Computed values

compound; case; method; remark; ¹⁴N isotropic hyperfine coupling constant [MHz]; ¹⁴N dipolar HFCC A_dip (A∥ = A_iso + 2A_dip) [MHz]
β-silicon nitride; complex of an Al-on-Si substitution and a N-site vacancy, charge +1, spin 1/2, on the N site with 3 Si at a mean 1.73 Å, about Cs symmetry, nucleus: N with 3 Si at 1.69 to 1.76 Å, 1.69 Å from the atom with the most spin, mean of 2 alike, the lower in isotropic coupling's size of 2 such; r²SCAN on HSE06 geometries; "this charge is never the stable one; in a test radical the isotropic part was over 25% off the all-electron value"; 6.27; 1.51